First-principles data

According to r2SCAN+rVV10, the (101) surface of Li2CaGeSe4 (I-42m) has a γ_surf of 0.54 J/m2.
According to DFT-r2SCAN, a (110)-oriented surface of stannite SnZnCu2Se4 has a γ_surf of 0.45 J/m2.
At the DFT-r2SCAN level, a (121)-oriented surface of Ba2Sb2O7 (Imma) (remark: may be polar) shows a γ_surf of 1.23 J/m2.
According to r2SCAN+rVV10, the (111) surface of CuBe2GaTe4 (I-42m) (remark: may be polar) has a γ_surf of 0.68 J/m2.
According to r2SCAN+rVV10, a (0001)-oriented surface of titanium niobium boride (TiNbB4) (P6/mmm) has a γ_surf of 3.92 J/m2.
According to DFT-r2SCAN, a (021)-oriented surface of In15Ag16YSe16S16 (C2) has a γ_surf of 0.43 J/m2.
At the DFT-r2SCAN level, a (010)-oriented surface of intermetallic Hf3Pd3Al2 (Cmcm) shows a γ_surf of 1.66 J/m2.
At the r2SCAN+rVV10 level, a (100)-oriented surface of LaNbP2O12S (Cc) (remark: may be polar) shows a γ_surf of 0.84 J/m2.
According to DFT-r2SCAN, the (120) surface of HfZrIr (Fmmm) has a γ_surf of 2.02 J/m2.
At the DFT-r2SCAN level, a (111)-oriented surface of CdCu2GeSe3S (Cm) shows a γ_surf of 0.45 J/m2.
At the DFT-r2SCAN level, the (010) surface of K8Ag8Bi7ScCl40 (P-1) shows a γ_surf of 0.19 J/m2.
At the DFT-r2SCAN level, a (001)-oriented surface of scandium molybdenum germanide (ScMoGe) (I4/mmm) shows a γ_surf of 1.05 J/m2.
At the DFT-r2SCAN level, a (01-12)-oriented surface of intermetallic Hf2CoCuSn2 (P3m1) (spin-unpolarized) shows a γ_surf of 1.71 J/m2.
At the r2SCAN+rVV10 level, a (012)-oriented surface of SnC6P2H18Cl4 (P2_1/c) shows a γ_surf of 0.15 J/m2.
At the r2SCAN+rVV10 level, a (10-2)-oriented surface of BiSb3Se6 (P2_1/m) shows a γ_surf of 0.26 J/m2.
At the DFT-r2SCAN level, a (103)-oriented surface of barium zinc bismuth arsenide (BaZnBiAs) (I4/mmm) shows a γ_surf of 0.47 J/m2.
According to DFT-r2SCAN, a (112)-oriented surface of tetragonal WBaO4 has a γ_surf of 0.53 J/m2.
At the DFT-r2SCAN level, a (331)-oriented surface of intermetallic MnPt7 (Fm-3m) shows a γ_surf of 1.99 J/m2.
At the DFT-r2SCAN level, a (010)-oriented surface of cesium ruthenium sulfide (CsRuS2) (C2/c) shows a γ_surf of 0.13 J/m2.
At the DFT-PBEsol level, a (011)-oriented surface of nickel boride (Ni3B) (Pnma) (spin-unpolarized) shows a γ_surf of 2.63 J/m2.
According to DFT-r2SCAN, a (10-1)-oriented surface of iron zinc antimonide (Fe3ZnSb8) (P2/m) has a γ_surf of 0.71 J/m2.
According to r2SCAN+rVV10, a (20-3)-oriented surface of titanium gallium bismuth phosphide (TiGa15Bi8P8) (C2) has a γ_surf of 0.71 J/m2.
At the DFT-r2SCAN level, a (11-2)-oriented surface of hafnium cobalt germanide (Hf2CoGe2) (C2/m) (spin-unpolarized) shows a γ_surf of 1.81 J/m2.
At the DFT-r2SCAN level, a (112)-oriented surface of ordered Na0.75Li0.25 (Immm) shows a γ_surf of 0.27 J/m2.